We ran ωB97M-V//ωB97X-D3(BJ) on gaseous GaBr3(py) (name: tribromo(pyridine)gallium) (remark: not checked against measurements) and found that its first vertical ionization energy is 9.76 eV, its adiabatic IP is 9.01 eV, its EA_v is 0.87 eV, its EA_ad is 1.38 eV and its vertical electron detachment energy of the anion is 1.71 eV.

When gaseous Ni(CO)2 (name: dicarbonylnickel) is calculated with ωB97M-V//ωB97X-D3(BJ) (remark: not checked against measurements; unsure, as CCSD(T) disagrees; the double hybrid and the other functionals disagree), the first vertical ionization energy is 7.71 eV.

When gaseous Si(NMe2)2 (name: bis(dimethylamido)silicon) is calculated with ωB97M-V//ωB97X-D3(BJ) (remark: not checked against measurements), the first vertical ionization energy is 7.79 eV and the adiabatic IP is 7.56 eV.

When gaseous WOCl (name: chlorooxotungsten) is calculated with PBE0-D3(BJ)//ωB97X-D3(BJ) (remark: not checked against measurements), the first vertical ionization energy is 9.18 eV, the adiabatic IP is 8.53 eV and the EA_v is 1.61 eV.

We ran B2GP-PLYP-D3(BJ)//ωB97X-D3(BJ) on gaseous GaH(OMe)2 (name: hydridodimethoxogallium) (remark: not checked against measurements) and found that its first vertical ionization energy is 10.19 eV, its adiabatic IE with rearrangement upon ionization is 8.82 eV, its EA_ad is 0.30 eV and its vertical electron detachment energy of the anion is 1.47 eV.

When gaseous SiH2(SMe) (name: dihydrido(methanethiolato)silicon) is calculated with B2GP-PLYP-D3(BJ)//ωB97X-D3(BJ) (remark: not checked against measurements), the first vertical ionization energy is 7.76 eV, the adiabatic IP is 6.90 eV, the EA_v is 0.83 eV, the EA_ad is 1.56 eV and the vertical electron detachment energy of the anion is 2.28 eV.

When gaseous ZrF4(AsH3) (name: (arsine)tetrafluorozirconium) is calculated with B2GP-PLYP-D3(BJ)//ωB97X-D3(BJ) (remark: not checked against measurements), the first vertical ionization energy is 11.39 eV, the adiabatic ionisation energy (cation relaxes to weakly associated fragments) is 9.60 eV, the EA_ad is 0.36 eV and the vertical electron detachment energy of the anion is 1.29 eV.

When gaseous Pt(CO)2(PH3) (name: dicarbonyl(phosphine)platinum) is calculated with ωB97M-V//ωB97X-D3(BJ) (remark: not checked against measurements), the first vertical ionization energy is 8.41 eV, the adiabatic IP is 7.63 eV, the EA_v is 0.45 eV, the EA_ad is 0.62 eV and the vertical electron detachment energy of the anion is 0.75 eV.

When gaseous GeMe3(dmae) (name: (2-dimethylaminoethoxy)trimethylgermane) is calculated with B2GP-PLYP-D3(BJ)//ωB97X-D3(BJ) (remark: not checked against measurements), the first vertical ionization energy is 8.31 eV and the adiabatic IP is 7.19 eV.

When gaseous CH2NHMe (name: methylaminomethyl radical) is calculated with CCSD(T)//ωB97X-D3(BJ) (remark: not checked against measurements), the first vertical ionization energy is 6.46 eV.

We ran CCSD(T)//ωB97X-D3(BJ) on gaseous MoO2Et (name: ethyldioxomolybdenum) (remark: not checked against measurements) and found that its first vertical ionization energy is 8.24 eV, its adiabatic IP is 8.15 eV, its EA_v is 1.28 eV, its AEA (anion rearranges) is 2.76 eV and its vertical detachment energy of the rearranged negative ion is 3.44 eV.

We ran CCSD(T)//ωB97X-D3(BJ) on gaseous Se(NH2)(OiPr) (name: amido(isopropoxo)selenium) (remark: not checked against measurements) and found that its first vertical ionization energy is 8.64 eV, its EA_ad is 0.30 eV and its vertical electron detachment energy of the anion is 1.99 eV.

We ran r²SCAN-D4//ωB97X-D3(BJ) on gaseous Sn(O)Me2 (name: dimethyloxotin) (remark: not checked against measurements) and found that its first vertical ionization energy is 8.42 eV, its EA_ad is 1.34 eV and its vertical electron detachment energy of the anion is 2.00 eV.

When gaseous C2F3Br (name: bromotrifluoroethylene) is calculated with B2GP-PLYP-D3(BJ)//ωB97X-D3(BJ), the first vertical ionization energy is 9.85 eV and the adiabatic IP is 9.46 eV.

When gaseous AsHF2 (name: difluoroarsine) is calculated with PBE0-D3(BJ)//ωB97X-D3(BJ), the first vertical ionization energy is 11.19 eV.

We ran B2GP-PLYP-D3(BJ)//ωB97X-D3(BJ) on gaseous Zr(MeCp)Me (name: methyl(methylcyclopentadienyl)zirconium) (remark: not checked against measurements) and found that its first vertical ionization energy is 5.83 eV, its adiabatic IP is 5.64 eV and its EA_v is 0.30 eV.

When gaseous Mo(EtCp)2 (name: bis(ethylcyclopentadienyl)molybdenum) is calculated with ωB97M-V//ωB97X-D3(BJ), the first vertical ionization energy is 5.77 eV and the adiabatic IP is 5.65 eV.

We ran CCSD(T)//ωB97X-D3(BJ) on gaseous Sr(allyl)2 (name: bis(allyl)strontium) (remark: not checked against measurements) and found that its first vertical ionization energy is 7.08 eV, its adiabatic IP is 6.50 eV, its EA_ad is 0.51 eV and its vertical electron detachment energy of the anion is 0.72 eV.

When gaseous MoCp(NO) (name: (cyclopentadienyl)(nitrosyl)molybdenum) is calculated with r²SCAN-D4//ωB97X-D3(BJ) (remark: not checked against measurements; a ground state's spin is unsure), the first vertical ionization energy is 6.61 eV, the adiabatic IP is 6.40 eV, the EA_v is 1.13 eV and the EA_ad is 1.35 eV.

We ran B2GP-PLYP-D3(BJ)//ωB97X-D3(BJ) on gaseous WO2Me (name: methyldioxotungsten) (remark: not checked against measurements) and found that its first vertical ionization energy is 8.88 eV, its adiabatic IP is 8.39 eV, its EA_v is 1.63 eV, its EA_ad is 1.86 eV and its vertical electron detachment energy of the anion is 2.12 eV.

When gaseous TiF3 (name: titanium trifluoride) is calculated with PBE0-D3(BJ)//ωB97X-D3(BJ), the first vertical ionization energy is 9.79 eV.

When gaseous SiF(OSiH3) (name: fluoro(siloxo)silicon) is calculated with CCSD(T)//ωB97X-D3(BJ) (remark: not checked against measurements), the first vertical ionization energy is 10.34 eV, the adiabatic IP is 9.52 eV, the EA_ad is 0.21 eV and the vertical electron detachment energy of the anion is 0.52 eV.

When gaseous CoO (name: cobalt monoxide) is calculated with CCSD(T)//ωB97X-D3(BJ) (remark: not checked against measurements), the first vertical ionization energy is 8.69 eV, the adiabatic IP is 8.69 eV and the EA_v is 1.52 eV.

We ran r²SCAN-D4//ωB97X-D3(BJ) on gaseous SbHF2 (name: difluorohydridoantimony) (remark: not checked against measurements) and found that its first vertical ionization energy is 10.66 eV, its adiabatic IE with rearrangement upon ionization is 9.34 eV, its EA_ad is 1.15 eV and its vertical electron detachment energy of the anion is 2.86 eV.

We ran B2GP-PLYP-D3(BJ)//ωB97X-D3(BJ) on gaseous AsHCl2 (name: dichloroarsine) and found that its first vertical ionization energy is 10.35 eV.

When gaseous AlH3(NMe3) (name: trihydrido(trimethylamine)aluminium) is calculated with ωB97M-V//ωB97X-D3(BJ) (remark: not checked against measurements), the first vertical ionization energy is 9.79 eV and the adiabatic IP is 8.63 eV.

We ran B2GP-PLYP-D3(BJ)//ωB97X-D3(BJ) on gaseous SnMe(NMe2)2 (name: bis(dimethylamido)(methyl)tin) (remark: not checked against measurements) and found that its first vertical ionization energy is 6.74 eV, its adiabatic IP is 5.98 eV, its EA_v is 1.25 eV, its EA_ad is 1.94 eV and its vertical electron detachment energy of the anion is 2.56 eV.

When gaseous MoO2(acac)2 (name: bis(acetylacetonato)dioxomolybdenum) is calculated with r²SCAN-D4//ωB97X-D3(BJ) (remark: not checked against measurements), the first vertical ionization energy is 8.33 eV, the adiabatic IP is 8.04 eV, the EA_v is 0.88 eV, the EA_ad is 1.15 eV and the vertical electron detachment energy of the anion is 1.60 eV.

We ran ωB97M-V//ωB97X-D3(BJ) on gaseous BCl3(OMe2) (name: trichloro(dimethyl ether)boron) (remark: not checked against measurements) and found that its first vertical ionization energy is 10.38 eV, its adiabatic IP is 9.84 eV and its adiabatic EA (anion relaxes to weakly associated fragments) is 1.72 eV.

When gaseous RhF(OH) (name: fluoro(hydroxo)rhodium) is calculated with PBE0-D3(BJ)//ωB97X-D3(BJ) (remark: not checked against measurements), the first vertical ionization energy is 10.04 eV, the adiabatic IP is 9.82 eV, the EA_v is 1.97 eV, the EA_ad is 2.11 eV and the vertical electron detachment energy of the anion is 2.33 eV.

When gaseous RuH2F2 (name: difluorodihydridoruthenium) is calculated with ωB97M-V//ωB97X-D3(BJ) (remark: not checked against measurements), the first vertical ionization energy is 10.94 eV, the adiabatic IE with rearrangement upon ionization is 9.01 eV, the EA_v is 1.55 eV, the EA_ad is 2.09 eV and the vertical electron detachment energy of the anion is 2.58 eV.

When gaseous GaCl2(OPh) (name: dichloro(phenoxo)gallium) is calculated with ωB97M-V//ωB97X-D3(BJ) (remark: not checked against measurements), the first vertical ionization energy is 8.66 eV, the adiabatic IP is 8.16 eV, the EA_v is 0.30 eV, the EA_ad is 1.89 eV and the vertical electron detachment energy of the anion is 3.47 eV.